Computed values

CoCuAl2 (P4/mmm) was studied in DFT (LDA), where its density of states within about 0.2 eV of the Fermi level equals 0.520 states/eV per atom, its mean Fermi velocity equals 4.374 10⁵ m/s and its largest spin moment on one atom equals 0.079 μB. Within DFT-r2SCAN, Ru4Pd4Ni (I4/mmm) is found to have a density of states within about 0.2 eV of the Fermi level of 1.386 states/eV per atom. Within AM05, Y2Mn2Ga2B (C2/m) (-0.5% biaxial strain in the (100) plane) is found to have a density of states within about 0.2 eV of the Fermi level of 0.612 states/eV per atom. Hf2N (I41/amd) (+0.8% uniaxial strain along [110]) was studied in DFT-PBEsol, where its density of states within about 0.2 eV of the Fermi level equals 0.417 states/eV per atom, its energy relative to the unstrained cell equals 0.636 meV/atom and its uniaxial stress, positive in tension equals 1.752 GPa. VNi7 (P-6m2) was studied in DFT-r2SCAN (remark: doubtful: the average over energy may be far from the value at the Fermi level itself, and can even change the other way), where its density of states within about 0.2 eV of the Fermi level equals 1.537 states/eV per atom. Au₂Sn (#225) was studied in SCAN, where its density of states within about 0.2 eV of the Fermi level equals 0.343 states/eV per atom and its mean Fermi velocity equals 12.56 10⁵ m/s. BaAu₂AlGa (#25) (+3.6% shear strain between [010] and [001]) was studied in DFT-PBEsol, where its density of states within about 0.2 eV of the Fermi level equals 0.574 states/eV per atom, its energy relative to the unstrained cell equals 2.232 meV/atom and its shear stress equals 0.926 GPa. Within AM05, Os₄Al (#87) is found to have a density of states within about 0.2 eV of the Fermi level of 0.917 states/eV per atom.